DFT results

Crystal & Symmetry & System & Method & Result & lab value \\
\hline
CdIn$_2$GeSbAs$_3$ & Cm & uniaxially strained by +1.5% along [010] & r2SCAN meta-GGA & unit cell dimension a 8.710 Å; lattice constant b 8.848 Å; c-axis length 7.327 Å; mass per unit volume 5.526 g/cm³; average nearest-neighbor distance 2.553 Å; d$_{min}$(Sb–first shell) 2.629 Å & - \\
YAgSn$_2$S$_4$ & P2/m & uniaxially strained by -2% along [001] & r2SCAN meta-GGA & unit cell dimension a 6.924 Å; lattice constant b 4.038 Å; c-axis length 6.968 Å; mass per unit volume 5.072 g/cm³; average nearest-neighbor distance 2.794 Å; d$_{min}$(Y–first shell) 2.743 Å & - \\
InGaSSe & R3m & -3% (0001) biaxial strain & r2SCAN+D3(BJ) & unit cell dimension a 3.674 Å; c-axis length 24.79 Å; mass per unit volume 5.080 g/cm³; average nearest-neighbor distance 2.466 Å; d$_{min}$(Se–first shell) 2.574 Å; longest Se–neighbour distance in the first coordination sphere 2.574 Å & - \\
NiGaO$_3$ & P6$_3$/mmc & +1% (11$\bar{2}$0) biaxial strain & DFT (PBEsol) & unit cell dimension a 3.147 Å; c-axis length 11.71 Å; mass per unit volume 5.899 g/cm³; average nearest-neighbor distance 1.919 Å; d$_{min}$(O–first shell) 1.807 Å; longest O–neighbour distance in the first coordination sphere 2.049 Å & - \\
Cd$_2$HgZnS$_4$ & R3m & uniaxially strained by +3% along [1$\bar{1}$00] & HSE06 hybrid DFT & unit cell dimension a 4.161 Å; c-axis length 39.95 Å; mass per unit volume 5.264 g/cm³; average nearest-neighbor distance 2.476 Å; d$_{min}$(Cd–first shell) 2.534 Å; longest Cd–neighbour distance in the first coordination sphere 2.549 Å & - \\
RbLiCl$_2$ & P4/nmm & uniaxially strained by +1.6% along [001] & r2SCAN meta-GGA & unit cell dimension a 4.760 Å; c-axis length 9.306 Å; mass per unit volume 2.572 g/cm³; average nearest-neighbor distance 2.636 Å; d$_{min}$(Rb–first shell) 3.338 Å; longest Rb–neighbour distance in the first coordination sphere 3.943 Å & - \\
Be$_2$Sn$_2$P$_3$As & C2 & - & HSE06 hybrid DFT & unit cell dimension a 12.21 Å; lattice constant b 5.444 Å; c-axis length 5.444 Å; mass per unit volume 4.335 g/cm³; average nearest-neighbor distance 2.280 Å; interaxial angle β in the conventional cell 116.3 degrees & - \\
InSbSe$_3$ & Cm & - & rVV10 & unit cell dimension a 7.097 Å; lattice constant b 4.100 Å; c-axis length 9.692 Å; mass per unit volume 5.752 g/cm³; average nearest-neighbor distance 2.818 Å; average distance d$_{avg}$ from Se to the 3 nearest atoms 2.847 Å & InSbSe3 (α, orthorhombic): density 6.16 g/cm³ \\